Relaxed structures from a DFT study of the C40 TaSi2(0001) / 4 atomic planes of hcp Ru(0001) / C40 TaSi2(0001) junction

They can include metastable forms and reference structures, such as a clean host or a free molecule. Learned potentials proposed many of the starting structures, and made any amorphous part.

The stack (12 Ru, 20 Si and 10 Ta atoms), relaxed in r2SCAN under constraints:
42
Lattice="4.7457 0 0 -2.3729 4.1099 0 0 0 42" pbc="T T F"
Si -0.407 0.83 6.5
Si 1.852 2.134 6.5
Ta -0.464 3.537 6.5
Si 0.722 0.178 8.691
Ta 3.095 1.482 8.691
Si 0.722 2.787 8.691
Si 1.834 0.818 10.875
Si -0.39 2.144 10.875
Ta 1.909 3.536 10.879
Si 4.189 0.814 13.077
Si 1.993 2.15 13.081
Ta -0.468 3.537 13.076
Ta 0.721 1.472 15.212
Si 3.052 0.191 15.346
Si 3.141 2.771 15.332
Ru 1.897 3.493 17.19
Ru 1.897 0.754 17.52
Ru -0.478 2.118 17.508
Ru 3.501 0.774 19.577
Ru 1.117 2.164 19.566
Ru -1.264 3.532 19.586
Ru -0.47 2.16 21.648
Ru 1.915 3.516 21.643
Ru 1.907 0.772 21.658
Ru 3.456 0.793 23.713
Ru 1.083 2.149 23.714
Ru -1.27 3.53 24.024
Si 1.071 0.86 25.889
Si 3.54 2.081 25.881
Ta 1.119 3.527 26.002
Si -0.036 0.177 28.14
Ta 2.31 1.46 28.145
Si -0.09 2.745 28.139
Si 3.478 0.701 30.344
Si 1.143 2.224 30.344
Ta -1.249 3.518 30.338
Si 2.368 0.059 32.527
Ta -0.061 1.462 32.527
Si 2.255 2.865 32.527
Si 4.628 0.059 34.718
Ta 2.312 1.462 34.718
Si -0.004 2.865 34.718

The stack (12 Ru, 20 Si and 10 Ta atoms), relaxed in r2SCAN under constraints:
42
Lattice="4.7457 0 0 -2.3729 4.1099 0 0 0 42" pbc="T T F"
Ta 4.271 0.804 6.5
Si 1.955 2.207 6.5
Si -0.532 3.511 6.5
Si 0.711 0.054 8.691
Si 3.084 1.555 8.691
Ta 0.711 2.859 8.691
Ta 1.899 0.803 10.879
Si -0.55 2.195 10.875
Si 1.973 3.521 10.875
Ta 4.268 0.804 13.075
Si 1.808 2.192 13.08
Si -0.39 3.524 13.079
Ta 3.09 2.849 15.216
Si 3.129 0.031 15.331
Si 0.674 1.558 15.339
Ru 1.897 0.778 17.195
Ru -0.484 2.13 17.506
Ru 1.877 3.504 17.505
Ru 3.469 0.797 19.561
Ru 1.109 2.153 19.571
Ru -1.269 3.542 19.576
Ru 1.903 0.782 21.634
Ru -0.475 2.178 21.642
Ru 1.911 3.528 21.654
Ru 3.448 0.8 23.699
Ru 1.07 2.169 23.71
Ru -1.294 3.54 24.031
Si 1.069 0.868 25.888
Si 3.537 2.082 25.875
Ta 1.108 3.532 26.007
Si -0.041 0.185 28.138
Ta 2.302 1.47 28.143
Si -0.101 2.754 28.141
Si 3.471 0.711 30.343
Si 1.135 2.234 30.343
Ta -1.257 3.528 30.338
Si 2.36 0.07 32.526
Ta -0.069 1.473 32.526
Si 2.247 2.875 32.526
Si 4.62 0.07 34.717
Ta 2.304 1.473 34.717
Si -0.012 2.875 34.717

The stack (12 Ru, 20 Si and 10 Ta atoms), relaxed in r2SCAN under constraints:
42
Lattice="4.7457 0 0 -2.3729 4.1099 0 0 0 42" pbc="T T F"
Si 4.221 0.761 6.5
Ta 1.905 2.163 6.5
Si -0.411 3.566 6.5
Ta 0.719 0.109 8.691
Si 3.092 1.413 8.691
Si 0.719 2.914 8.691
Si 1.981 0.768 10.875
Ta -0.466 2.16 10.878
Si 1.83 3.553 10.875
Si -0.385 0.772 13.079
Ta 1.9 2.161 13.075
Si -0.561 3.547 13.077
Ta 3.094 0.092 15.211
Si 0.763 1.392 15.329
Si 3.054 2.92 15.345
Ru -0.472 2.116 17.195
Ru 1.881 0.747 17.511
Ru 1.89 3.489 17.507
Ru 3.473 0.799 19.56
Ru 1.091 2.164 19.562
Ru -1.262 3.523 19.589
Ru -0.478 2.167 21.628
Ru 1.896 0.775 21.655
Ru 1.904 3.52 21.656
Ru 3.442 0.802 23.708
Ru 1.062 2.167 23.706
Ru -1.3 3.554 24.024
Si 1.062 0.876 25.889
Si 3.533 2.096 25.872
Ta 1.103 3.545 26.006
Si -0.047 0.193 28.138
Ta 2.298 1.477 28.142
Si -0.105 2.762 28.14
Si 3.468 0.72 30.343
Si 1.132 2.243 30.342
Ta -1.259 3.538 30.338
Si 2.359 0.078 32.525
Ta -0.07 1.481 32.525
Si 2.246 2.883 32.525
Si 4.619 0.078 34.716
Ta 2.303 1.481 34.716
Si -0.014 2.883 34.716

One of the parted halves (10 Si and 5 Ta atoms), relaxed in r2SCAN with the first 6 atoms held:
15
Lattice="4.7457 0 0 -2.3729 4.1099 0 0 0 42" pbc="T T F"
Ta 4.271 0.804 6.5
Si 1.955 2.207 6.5
Si -0.532 3.511 6.5
Si 0.711 0.054 8.691
Si 3.084 1.555 8.691
Ta 0.711 2.859 8.691
Ta 1.899 0.804 10.891
Si -0.521 2.209 10.89
Si 1.945 3.507 10.89
Ta 4.271 0.803 13.069
Si 1.963 2.214 13.104
Si -0.54 3.502 13.104
Ta 0.713 2.859 15.201
Si 0.693 0.162 15.369
Si 3.106 1.447 15.369

One of the parted halves (12 Ru, 10 Si and 5 Ta atoms), relaxed in r2SCAN with the first 6 atoms held:
27
Lattice="4.7457 0 0 -2.3729 4.1099 0 0 0 42" pbc="T T F"
Si 2.36 0.07 32.526
Ta -0.069 1.473 32.526
Si 2.247 2.875 32.526
Si 4.62 0.07 34.717
Ta 2.304 1.473 34.717
Si -0.012 2.875 34.717
Ru 1.899 0.788 17.521
Ru -0.472 2.146 17.52
Ru 1.903 3.521 17.518
Ru 3.483 0.779 19.541
Ru 1.11 2.15 19.541
Ru -1.261 3.522 19.559
Ru -0.466 2.153 21.64
Ru 1.91 0.778 21.652
Ru 1.906 3.515 21.652
Ru 3.449 0.797 23.718
Ru 1.07 2.151 23.721
Ru -1.289 3.534 24.029
Si 1.066 0.864 25.886
Si 3.529 2.085 25.877
Ta 1.106 3.532 26.003
Si -0.046 0.185 28.137
Ta 2.298 1.466 28.145
Si -0.104 2.751 28.139
Si 3.469 0.712 30.343
Si 1.134 2.235 30.343
Ta -1.258 3.53 30.338

One of the parted halves (12 Ru, 10 Si and 5 Ta atoms), relaxed in r2SCAN with the first 6 atoms held:
27
Lattice="4.7457 0 0 -2.3729 4.1099 0 0 0 42" pbc="T T F"
Ta 4.271 0.804 6.5
Si 1.955 2.207 6.5
Si -0.532 3.511 6.5
Si 0.711 0.054 8.691
Si 3.084 1.555 8.691
Ta 0.711 2.859 8.691
Ta 1.901 0.802 10.879
Si -0.548 2.195 10.876
Si 1.975 3.521 10.876
Ta 4.273 0.805 13.075
Si 1.812 2.192 13.08
Si -0.383 3.526 13.08
Ta 3.096 2.852 15.214
Si 3.139 0.042 15.335
Si 0.681 1.566 15.344
Ru 1.898 0.774 17.191
Ru -0.476 2.139 17.501
Ru 1.881 3.508 17.498
Ru 3.482 0.815 19.568
Ru 1.112 2.179 19.581
Ru -1.266 3.554 19.567
Ru 1.904 0.809 21.662
Ru -0.473 2.18 21.679
Ru 1.903 3.548 21.678
Ru 3.489 0.804 23.699
Ru 1.107 2.179 23.701
Ru -1.258 3.553 23.703

One of the parted halves (10 Si and 5 Ta atoms), relaxed in r2SCAN with the first 6 atoms held:
15
Lattice="4.7457 0 0 -2.3729 4.1099 0 0 0 42" pbc="T T F"
Si 2.36 0.07 32.526
Ta -0.069 1.473 32.526
Si 2.247 2.875 32.526
Si 4.62 0.07 34.717
Ta 2.304 1.473 34.717
Si -0.012 2.875 34.717
Si 2.271 0.142 25.848
Si 2.342 2.799 25.848
Ta -0.065 1.47 26.019
Si 4.608 0.066 28.116
Ta 2.301 1.47 28.148
Si -0.004 2.875 28.115
Si 3.495 0.732 30.329
Si 1.111 2.214 30.329
Ta -1.256 3.528 30.328
